Simulation summary

According to transition-state theory on r²SCAN+rVV10, tetrakis(dimethylamido)hafnium adsorbed on a full inhibitor layer of butylphosphonic acid (bound by BuPO3H2 → PC4H10O3* + ½ H2; 5.6 per nm²) on TiN(100) (clean surface) (1.78 nm² periodic slab, gas held at 10 Pa) (remark: not checked against measurements; its electronic state is in doubt; with estimated vibrations) has a log10(equilibrium coverage) of the molecularly adsorbed species at 250 °C, as a fraction of sites and with reactions neglected of -10.7. At the r²SCAN with HSE06 band edges level, W_i in ferroelectric lithium metaniobate (space group R3c) (growth conditions chosen to minimise the dopant's formation energy, W chemical potential 0 eV referenced to the element) (remark: a lower state may be missing; not checked against measurements) shows a formation energy E_f of the defect with charge +4 for a Fermi level at the top of the valence band of -12.15 eV, a formation energy E_f of the defect with charge +3 for a Fermi level at the top of the valence band of -8.54 eV, a formation energy E_f of the defect with charge +1 for a Fermi level at the top of the valence band of -0.85 eV and a formation energy E_f of the defect with charge 0 for a Fermi level at the top of the valence band of 3.13 eV. At the r²SCAN + T-matrix and Boltzmann transport level, Cl_i in cubic carbon (C) (space group Fd-3m) (1E20 defects/cc, defect charge +1, free-carrier scattering off) (remark: this method missed its lab check on dopants that give free carriers) shows a LTC at room temperature with a 20 nm boundary MFP of 57.3 W m-1 K-1, a LTC at room temperature with a 100 nm boundary MFP of 137 W m-1 K-1 and a LTC at room temperature with a 1000 nm boundary MFP of 239 W m-1 K-1. At the r²SCAN molecular dynamics level, one impact of a neutral 8 eV He atom on bare W(100) (incident along the normal, on a line that passes 1.21 Å from W at the top and 1.58 Å from W at the top, slab at 0 K) (remark: one trajectory, not a mean) shows a final KE of the retained atoms (t = 111 fs) of 0.24 eV, a ΔE_pot(t_end = 111 fs) of 0.64 eV and a dissipated energy E_diss from damping that mimics the surrounding solid (end of run, 111 fs) of 0.07 eV. At the transition-state theory on HSE06-D3(BJ)//r²SCAN+rVV10 level, the reaction Ru(tmm)(CO)3 → Ru(tmm)(CO)2* + CO (Ru(tmm)(CO)3 = tricarbonyl(trimethylenemethane)ruthenium) at a full inhibitor layer of 2,2,6,6-tetramethyl-3,5-heptanedione (enol) (bound by Hthd + OH* → C11H19O2* + H2O; 1.4 per nm²), less one molecule per cell, on amorphous SiO2 with 4.1 OH/nm² (1.45 nm² periodic slab, gas held at 10 Pa) (remark: not checked against measurements; from a constrained structure, not a true saddle; one patch of a glass that a learned potential made; the constraint may raise the top; the slab has a lower form; with estimated vibrations) shows a log10 of the net rate per site in s⁻¹ at 150 °C, ignoring competing reactions of -20.0, a log10 of the net rate per site in s⁻¹ at 250 °C, ignoring competing reactions of -16.5 and a log10 of the net rate per site in s⁻¹ at 350 °C, ignoring competing reactions of -14.1. According to RPBE//rev-vdW-DF2, CHF2 adsorbed on Rh(111) (remark: the same calculation in rev-vdW-DF2 missed its lab check) has an E_form (ref. HF(g), CH4(g), H2(g)) of 2.49 eV. According to r²SCAN + one-dimensional multiphonon theory with HSE06 coupling, interstitial H next to interstitial N in 4H-SiC (space group P63mc) (net spin 1 μB at charge +1 and 0 μB at charge 0) (remark: other routes probably dominate; such values missed their lab check badly, and real capture can be far faster) has a σ_n (direct multiphonon, 300 K, q = +1) of 1.1e-23 cm². At the r²SCAN+rVV10 level, vacancy-compensated Gd-doped Pca2₁ Hf0.5Zr0.5O2, Gd on 12.5% of cation sites and vacancies on 3.12% of O sites ((111) film, +2% epitaxial strain, one Hf14Zr14Gd4O62 SQS supercell) (remark: not checked against measurements; the polar phase is strongly distorted) shows a mean electronic dielectric constant of 4.75. According to r²SCAN+rVV10//rev-vdW-DF2, C14 zirconium dialuminide has a harmonic formation enthalpy at 298 K of -0.615 eV atom⁻¹. According to rev-vdW-DF2, TaNF_ad on N-term. ε-TaN(10-11) (remark: this method missed its lab check) has a formation energy taking Ta(s), HF(g), NH3(g) and H2(g) as the reference states of -3.09 eV. At the r²SCAN+rVV10 level, the etch step (*Si)(*SiH)SiF2 → the surface without it + SiF2(g) (SiF2 leaving; once the site has reacted with 1 HF) on Si(110), with one H on each top Si atom (1.25 nm² cell) shows a Δμ_z per cell (TS − initial surface, z pointing out of the surface) of 0.02 e Å and a Δμ_⊥ per cell (outward positive, post-step minus pre-step surface, any gas product gone) of 0.15 e Å. At the PBE0-D3(BJ)/SMD//B3LYP-D4 level, the breaking of the Ga-As bond in a cluster model of GaAs, Ga(OH)2(H2O)-AsH2, on reaction with H3PO4 in the aqueous phase (no further explicit waters, etchant at 1 mol/L, a path on which the metal first binds the new group) (remark: this method missed its lab check; includes the metal's uptake of water; the metal may hold too few waters) shows a free energy of the pre-reaction complex with respect to the isolated reactants at 25 °C of -41.8 kJ/mol, a Gibbs free energy of the first transition state (Ga-O bond formation) relative to the separated reactants at 25 °C of -3.9 kJ/mol, a ΔG(INT1) at 25 °C relative to separated reactants (scissile bond intact, incoming non-water ligand coordinated to the metal) of -58.2 kJ/mol, a free energy of the second transition state (3 hydrogen transfers) with respect to the isolated reactants at 25 °C of 4.9 kJ/mol, a ΔG(IM2) relative to isolated reactants (bond unbroken, new metal-bound group other than H₂O, T = 25 °C) of -30.0 kJ/mol and a G_rel of the product complex (25 °C, reference: infinitely separated reactants) of -18.4 kJ/mol. According to rev-vdW-DF2//r²SCAN+rVV10, the etch step *HfF5 + HCl(g) → *HfF5-Cl + H (on 1 O) (HCl splitting its H-Cl bond) on amorphous HfO2 with 6.7 F per nm² (at a site where one Hf atom starts bonded to F at 1.89, F at 2.06, F at 2.09, F at 2.15, F at 2.16, O at 1.96 Å, 1.19 nm² cell) (remark: not checked against measurements; one patch of a glass that a learned potential made; one site of one small amorphous model; the surface is metastable, as it has a lower form) has a pre-reaction adsorption energy, negative for a bound state of -0.32 eV and a reaction energy relative to the separated reactants of -0.19 eV. According to r2SCAN, polar orthorhombic (Pca21) HfO2 with Co on 3.12% of the cation sites and compensating vacancies on 1.56% of the O sites (stress-free, one quasi-random Hf31CoO63 cell, single domain, axis 1 the long one and 3 along the polarization as counted from fluorite) (remark: not checked against measurements) has an elastic constant C11 of 368 GPa, an elastic constant C22 of 398 GPa, an elastic constant C33 of 401 GPa, an elastic constant C23 of 129 GPa, an elastic constant C13 of 108 GPa and an elastic constant C12 of 138 GPa. At the optB88-vdW//rev-vdW-DF2 level, the reaction O2* → 2 O* on Ir(111) precovered with 1.2 (MeCp) per nm² (surface cell area 1.61 nm²) (remark: the same calculation in rev-vdW-DF2 missed its lab check on clean surfaces' barriers) shows a forward activation barrier from the adsorbed reactant of 0.06 eV and an E_a,rev (from separately adsorbed products) of 2.30 eV. According to PBEsol, strontium- and zirconium-codoped wurtzite AlN, with 4.17% and 4.17% of cation sites occupied, respectively (zero pressure, one Al44Sr2Zr2N48 SQS) has a c-axis longitudinal acoustic velocity with piezoelectric stiffening of 9.75 km/s.